Computed values

When Ca3V2O8 (space group C2/m, #12) (uniaxial strain ∥ [010]: -0.75%) is calculated with PET-OMat-S (machine-learned potential), the strain energy E_s is 0.262 meV per atom and the σ (uniaxial, tension positive) is -0.790 GPa.

When Y3Pd3CdPb2 (space group Amm2, #38) (in the Y3Pd3Zn2Cd lattice) is calculated with DFT (PBEsol), the N(E) within ~0.2 eV of E_F is 0.624 states/eV per atom.

When RuNiCu3Al5 (space group P4mm, #99) is calculated with MACE-MPA-0 (machine-learned potential), the min. optical phonon freq. at Γ (imag. as negative) is 73.78 cm⁻¹.

We ran r2SCAN+rVV10 on ordered WSe0.25Te1.75 (space group Pm, #6) and found that its mean atomic volume is 25 Å^3/atom.

We ran hybrid DFT (HSE06) on Rb2PbI4 (space group C2/m) and found that its calculated electronic band gap is 3.2 eV.

When CaPd3Ge (space group Imma, #74) is calculated with hybrid DFT (HSE06) (remark: doubtful: it relaxed to a cell whose proportions differ from the given one's by over 8%), the N(E) within ~0.2 eV of E_F is 0.350 states/eV per atom.

We ran DFT (r2SCAN) on ordered Sn0.75Si0.25 (space group Imm2, #44) (at 0.5 GPa) and found that its a is 4.419 Å, its unit-cell parameter b is 14.53 Å, its c lattice constant is 7.657 Å, its ρ is 5.191 g/cm³, its average nearest-neighbor distance ⟨d_NN⟩ is 2.624 Å and its shortest Sn–neighbor distance in the first coordination shell is 2.636 Å.

In the lab, SnS (Fm-3m) shows a = 5.8 Å (NaCl type, 298 K). In the lab, SnS (orthorhombic, Pnma) shows a density of 5.22 g/cm³ (298 K). When rock-salt SnS (space group Fm-3m) is calculated with DFT (PBEsol), the ρ is 5.293 g/cm³, the average nearest-neighbor distance ⟨d_NN⟩ is 2.870 Å, the a is 5.741 Å and the shortest Sn nearest-neighbor distance is 2.870 Å.